DFT results

crystal	symmetry	theory	result
monoclinic Sr2Cu2ZrSe5 (strontium copper zirconium selenide)	C2/m, monoclinic	r2SCAN meta-GGA	rms displacement at 298 K (Sr, a) 0.123 Å; rms displacement at 298 K (Sr, b) 0.096 Å; rms displacement at 298 K (Sr, c) 0.165 Å; rms displacement at 298 K (Cu, a) 0.120 Å; rms displacement at 298 K (Cu, b) 0.130 Å; rms displacement at 298 K (Cu, c) 0.119 Å
BiAu3O6	C2/m	r2SCAN meta-GGA	rms displacement at 298 K (Bi, a) 0.107 Å; rms displacement at 298 K (Bi, b) 0.073 Å; rms displacement at 298 K (Bi, c) 0.106 Å; rms displacement at 298 K (Au, a) 0.077 Å; rms displacement at 298 K (Au, b) 0.067 Å; rms displacement at 298 K (Au, c) 0.093 Å
tetragonal Zn3CoAl8O16 (zinc cobalt aluminum oxide)	P-4m2, tetragonal	r²SCAN+U	rms displacement at 298 K (Zn, c) 0.064 Å; rms displacement at 298 K (Zn, perpendicular to c) 0.064 Å; rms displacement at 298 K (Co, c) 0.062 Å; rms displacement at 298 K (Co, perpendicular to c) 0.062 Å; rms displacement at 298 K (Al, c) 0.058 Å; rms displacement at 298 K (Al, perpendicular to c) 0.057 Å
orthorhombic BaZnCl4 (barium zinc chloride)	Pbcn, orthorhombic	r²SCAN+rVV10	rms displacement at 298 K (Ba, a) 0.137 Å; rms displacement at 298 K (Ba, b) 0.118 Å; rms displacement at 298 K (Ba, c) 0.136 Å; rms displacement at 298 K (Zn, a) 0.128 Å; rms displacement at 298 K (Zn, b) 0.140 Å; rms displacement at 298 K (Zn, c) 0.148 Å
tetragonal CuFe2InSe4 (copper iron indium selenide)	I-42m, tetragonal	r2SCAN meta-GGA	rms displacement at 298 K (Se, c) 0.108 Å; rms displacement at 298 K (Se, perpendicular to c) 0.108 Å
tetragonal GaAgGeSe4	I-4, tetragonal	r²SCAN+rVV10	rms displacement at 298 K (Se, c) 0.128 Å; rms displacement at 298 K (Se, perpendicular to c) 0.116 Å
tetragonal CuZrGeAs	P4/nmm, tetragonal	r2SCAN meta-GGA	rms displacement at 298 K (Zr, c) 0.064 Å; rms displacement at 298 K (Zr, perpendicular to c) 0.063 Å; rms displacement at 298 K (Cu, c) 0.091 Å; rms displacement at 298 K (Cu, perpendicular to c) 0.094 Å; rms displacement at 298 K (Ge, c) 0.070 Å; rms displacement at 298 K (Ge, perpendicular to c) 0.069 Å
TiP-type HfAs	P63/mmc	r2SCAN meta-GGA	rms displacement at 298 K (Hf, c) 0.063 Å; rms displacement at 298 K (Hf, perpendicular to c) 0.075 Å; rms displacement at 298 K (As, c) 0.069 Å; rms displacement at 298 K (As, perpendicular to c) 0.066 Å
orthorhombic Ba2BN2F	Pnma, orthorhombic	r2SCAN meta-GGA	rms displacement at 298 K (N, a) 0.122 Å; rms displacement at 298 K (N, b) 0.140 Å; rms displacement at 298 K (N, c) 0.123 Å; rms displacement at 298 K (F, a) 0.121 Å; rms displacement at 298 K (F, b) 0.118 Å; rms displacement at 298 K (F, c) 0.123 Å
hexagonal Dy(OH)3	P63/m	r2SCAN meta-GGA	rms displacement at 298 K (Dy, c) 0.065 Å; rms displacement at 298 K (Dy, perpendicular to c) 0.080 Å; rms displacement at 298 K (O, c) 0.097 Å; rms displacement at 298 K (O, perpendicular to c) 0.093 Å; rms displacement at 298 K (H, c) 0.237 Å; rms displacement at 298 K (H, perpendicular to c) 0.155 Å
tetragonal ZnBeTe2 (zinc beryllium telluride)	P-4m2, tetragonal	r²SCAN+rVV10	rms displacement at 298 K (Zn, c) 0.107 Å; rms displacement at 298 K (Zn, perpendicular to c) 0.111 Å; rms displacement at 298 K (Be, c) 0.110 Å; rms displacement at 298 K (Be, perpendicular to c) 0.109 Å; rms displacement at 298 K (Te, c) 0.093 Å; rms displacement at 298 K (Te, perpendicular to c) 0.093 Å
tetragonal FeCu2GeSe4	I-42m, tetragonal	r2SCAN meta-GGA	rms displacement at 298 K (Se, c) 0.099 Å; rms displacement at 298 K (Se, perpendicular to c) 0.101 Å
tetragonal Cu6TaNbTe8 (copper tantalum niobium telluride)	P-4m2, tetragonal	r²SCAN+rVV10	rms displacement at 298 K (Te, c) 0.101 Å; rms displacement at 298 K (Te, perpendicular to c) 0.101 Å
monoclinic YAl3O6 (yttrium aluminum oxide)	C2/c, monoclinic	r2SCAN meta-GGA	rms displacement at 298 K (O, a) 0.071 Å; rms displacement at 298 K (O, b) 0.072 Å; rms displacement at 298 K (O, c) 0.070 Å
hexagonal Cr2GaC (chromium gallium carbide)	P63/mmc, hexagonal	r2SCAN meta-GGA	rms displacement at 298 K (Cr, c) 0.061 Å; rms displacement at 298 K (Cr, perpendicular to c) 0.060 Å; rms displacement at 298 K (Ga, c) 0.063 Å; rms displacement at 298 K (Ga, perpendicular to c) 0.093 Å; rms displacement at 298 K (C, c) 0.072 Å; rms displacement at 298 K (C, perpendicular to c) 0.062 Å
tetragonal Nb3Te2 (niobium telluride)	I4/mmm, tetragonal	r²SCAN+rVV10	rms displacement at 298 K (Nb, c) 0.097 Å; rms displacement at 298 K (Nb, perpendicular to c) 0.070 Å; rms displacement at 298 K (Te, c) 0.099 Å; rms displacement at 298 K (Te, perpendicular to c) 0.082 Å
monoclinic Zr2TiS6 (zirconium titanium sulfide)	C2/m, monoclinic	r²SCAN+rVV10	rms displacement at 298 K (S, a) 0.097 Å; rms displacement at 298 K (S, b) 0.084 Å; rms displacement at 298 K (S, c) 0.094 Å
monoclinic ZrTi2O6 (zirconium titanium oxide)	Cm, monoclinic	r2SCAN meta-GGA	rms displacement at 298 K (Zr, a) 0.079 Å; rms displacement at 298 K (Zr, b) 0.086 Å; rms displacement at 298 K (Zr, c) 0.061 Å; rms displacement at 298 K (Ti, a) 0.062 Å; rms displacement at 298 K (Ti, b) 0.062 Å; rms displacement at 298 K (Ti, c) 0.067 Å
InAsS3	Pnma	r²SCAN+rVV10	rms displacement at 298 K (S, a) 0.133 Å; rms displacement at 298 K (S, b) 0.103 Å; rms displacement at 298 K (S, c) 0.129 Å
rhombohedral Ca3NiTiO6 (calcium nickel titanium oxide)	R-3c, rhombohedral	r²SCAN+U	rms displacement at 298 K (O, c) 0.082 Å; rms displacement at 298 K (O, perpendicular to c) 0.088 Å
teepleite (Na2BO4H4Cl)	-	r2SCAN meta-GGA	rms displacement at 298 K (Na, c) 0.124 Å; rms displacement at 298 K (Na, perpendicular to c) 0.127 Å; rms displacement at 298 K (H, c) 0.165 Å; rms displacement at 298 K (H, perpendicular to c) 0.178 Å; rms displacement at 298 K (B, c) 0.094 Å; rms displacement at 298 K (B, perpendicular to c) 0.103 Å
orthorhombic SnAg2Te2S	Cmc21, orthorhombic	r²SCAN+rVV10	rms displacement at 298 K (Te, a) 0.138 Å; rms displacement at 298 K (Te, b) 0.170 Å; rms displacement at 298 K (Te, c) 0.162 Å; rms displacement at 298 K (S, a) 0.161 Å; rms displacement at 298 K (S, b) 0.132 Å; rms displacement at 298 K (S, c) 0.125 Å
SrY2S4	Pnma	r2SCAN meta-GGA	rms displacement at 298 K (S, a) 0.098 Å; rms displacement at 298 K (S, b) 0.086 Å; rms displacement at 298 K (S, c) 0.092 Å
monoclinic BaSb2B4O12	C2/c, monoclinic	r2SCAN meta-GGA	rms displacement at 298 K (B, a) 0.072 Å; rms displacement at 298 K (B, b) 0.071 Å; rms displacement at 298 K (B, c) 0.092 Å; rms displacement at 298 K (O, a) 0.080 Å; rms displacement at 298 K (O, b) 0.080 Å; rms displacement at 298 K (O, c) 0.115 Å
NiAs-type CrSe	P63/mmc, hexagonal	r2SCAN meta-GGA	rms displacement at 298 K (Cr, c) 0.091 Å; rms displacement at 298 K (Cr, perpendicular to c) 0.105 Å; rms displacement at 298 K (Se, c) 0.104 Å; rms displacement at 298 K (Se, perpendicular to c) 0.092 Å
tetragonal MgBeTe2 (magnesium beryllium telluride)	I-42d, tetragonal	r²SCAN+rVV10	rms displacement at 298 K (Mg, c) 0.130 Å; rms displacement at 298 K (Mg, perpendicular to c) 0.117 Å; rms displacement at 298 K (Be, c) 0.114 Å; rms displacement at 298 K (Be, perpendicular to c) 0.115 Å; rms displacement at 298 K (Te, c) 0.106 Å; rms displacement at 298 K (Te, perpendicular to c) 0.102 Å
triclinic KLi4NbO5 (potassium lithium niobium oxide)	P-1, triclinic	r2SCAN meta-GGA	rms displacement at 298 K (K, a) 0.130 Å; rms displacement at 298 K (K, b) 0.143 Å; rms displacement at 298 K (K, c) 0.117 Å; rms displacement at 298 K (Li, a) 0.099 Å; rms displacement at 298 K (Li, b) 0.099 Å; rms displacement at 298 K (Li, c) 0.104 Å
monoclinic Sr2FeUO6 (strontium iron uranium oxide)	P21/c, monoclinic	r²SCAN+U	rms displacement at 298 K (U, a) 0.063 Å; rms displacement at 298 K (U, b) 0.063 Å; rms displacement at 298 K (U, c) 0.061 Å; rms displacement at 298 K (O, a) 0.096 Å; rms displacement at 298 K (O, b) 0.099 Å; rms displacement at 298 K (O, c) 0.097 Å
orthorhombic Cs2ZnBr4 (cesium zinc bromide)	Pnma, orthorhombic	r²SCAN+rVV10	rms displacement at 298 K (Cs, a) 0.177 Å; rms displacement at 298 K (Cs, b) 0.196 Å; rms displacement at 298 K (Cs, c) 0.225 Å; rms displacement at 298 K (Zn, a) 0.158 Å; rms displacement at 298 K (Zn, b) 0.157 Å; rms displacement at 298 K (Zn, c) 0.155 Å
orthorhombic YAlTiO5 (yttrium aluminum titanium oxide)	Pbam, orthorhombic	r2SCAN meta-GGA	rms displacement at 298 K (Y, a) 0.066 Å; rms displacement at 298 K (Y, b) 0.058 Å; rms displacement at 298 K (Y, c) 0.062 Å; rms displacement at 298 K (Al, a) 0.065 Å; rms displacement at 298 K (Al, b) 0.059 Å; rms displacement at 298 K (Al, c) 0.056 Å
Sr2ZnAsN	P21/m	r2SCAN meta-GGA	rms displacement at 298 K (Sr, a) 0.096 Å; rms displacement at 298 K (Sr, b) 0.091 Å; rms displacement at 298 K (Sr, c) 0.091 Å; rms displacement at 298 K (Zn, a) 0.084 Å; rms displacement at 298 K (Zn, b) 0.094 Å; rms displacement at 298 K (Zn, c) 0.103 Å
rhombohedral K3Cu3As2 (potassium copper arsenide)	R-3m, rhombohedral	r2SCAN meta-GGA	rms displacement at 298 K (K, c) 0.170 Å; rms displacement at 298 K (K, perpendicular to c) 0.161 Å; rms displacement at 298 K (Cu, c) 0.136 Å; rms displacement at 298 K (Cu, perpendicular to c) 0.160 Å; rms displacement at 298 K (As, c) 0.121 Å; rms displacement at 298 K (As, perpendicular to c) 0.138 Å